DFT results

With r2SCAN, we obtain for Si: the Si(001) surface with 1 Hf, 1 N and 1 H added, and 1 Si removed, structure edf215 an energy relative to the starting structure of -1.28 eV.